Crystal, Symmetry, Theory, Tuned percentage of short-range HF exchange [%], Spread Ω of the Wannier function used in the optimal tuning [Å²]
CsGaS2-mC16, -, an optimally tuned hybrid (PBE-based), 31.5, 2.33
rhombohedral BiI3, -, an optimally tuned hybrid (PBE-based), 35.2, 2.30
Li3AgTe2, Cmcm, an optimally tuned hybrid (PBE-based), 47.1, 2.78
YSb2O4Cl, P4/mmm, an optimally tuned hybrid (PBE-based), 22.7, 1.06
Ca2BiI, R-3m, an optimally tuned hybrid (PBE-based), 32.5, 5.20
K2HfO3, Pnma, an optimally tuned hybrid (PBE-based), 28.7, 1.18
BaSrCu4O4, I-4m2, an optimally tuned hybrid (PBE-based), 27.9, 0.88
YBi(PO4)2, I-4m2, an optimally tuned hybrid (PBE-based), 31.6, 0.86
Mg2OsH6, Fm-3m, an optimally tuned hybrid (PBE-based), 20.2, 1.88
GeO(SO4), C2/c, an optimally tuned hybrid (PBE-based), 29.0, 1.15
BaYCuTe3, Cmcm, an optimally tuned hybrid (PBE-based), 35.7, 3.21
AgAlGeSe4, I-4, an optimally tuned hybrid (PBE-based), 31.6, 2.41